Simulation summary

Within r2SCAN, HfNb₃Ru₄ in Pmmm, orthorhombic is found to have an on-site magnetic moment m_Hf of -0.03 μB.
Within r²SCAN+rVV10, Na3Sc3CrTe8 in R-3m is found to have an on-site magnetic moment m_Cr of 3.16 μB.
NaPuMoO4(SO4) in I-4 was studied in r²SCAN+U, where its on-site magnetic moment m_Pu equals 4.46 μB.
tetragonal Mn₃Ge in I4/mmm, tetragonal was studied in r2SCAN, where its on-site magnetic moment m_Ge equals -0.08 μB.